Computed values

V4Ni (No. 12), -3% biaxial strain parallel to (001) by r²SCAN+rVV10 → density of states within about 0.2 eV of the Fermi level 1.228 states/eV per atom, energy relative to the unstrained cell 17.85 meV/atom, mean in-plane stress, positive in tension -5.706 GPa
Rh3NiAl4 (No. 123) by DFT (PBEsol) → density of states within about 0.2 eV of the Fermi level 0.396 states/eV per atom, shear modulus (Hill average) 92.17 GPa, Young's modulus (Hill average) 240.0 GPa, elastic constant C11 299.0 GPa, elastic constant C12 139.6 GPa, elastic constant C13 169.3 GPa